DFT-r2SCAN run on AlPd8 in I4/mmm finished: density of states within about 0.2 eV of the Fermi level = 1.027 states/eV per atom
DFT-r2SCAN run on Heusler InPt2Sc (110), 4.6 Å slab (remark: doubtful) finished: density of states within about 0.2 eV of the Fermi level = 0.522 states/eV per atom
DFT-HSE06 run on Nb4N5 in I4/m finished: density of states within about 0.2 eV of the Fermi level = 0.158 states/eV per atom
optPBE-vdW run on Pt2RuSc3 (110) in P4/mmm, 9.3 Å slab (remark: doubtful) finished: density of states within about 0.2 eV of the Fermi level = 0.516 states/eV per atom
DFT-PBEsol run on NiCu2AsS4 in I-42m finished: density of states within about 0.2 eV of the Fermi level = 0.521 states/eV per atom, shear modulus (Hill average) = 26.81 GPa, Young's modulus (Hill average) = 72.96 GPa, elastic constant C11 = 113.3 GPa, elastic constant C12 = 74.60 GPa, elastic constant C13 = 74.74 GPa
DFT-r2SCAN run on AuTa8 (001) in I4/mmm, 5.1 Å slab finished: density of states within about 0.2 eV of the Fermi level = 1.163 states/eV per atom
DFT-r2SCAN run on MoTaB (001) in Cmcm, 6.3 Å slab finished: density of states within about 0.2 eV of the Fermi level = 0.498 states/eV per atom
DFT-r2SCAN run on RuCo2Cu in I-4m2, (100) surface, 7.0 Å film finished: density of states within about 0.2 eV of the Fermi level = 0.534 states/eV per atom, spin polarisation near the Fermi level = -30.56 %, largest spin moment on one atom = 2.164 μB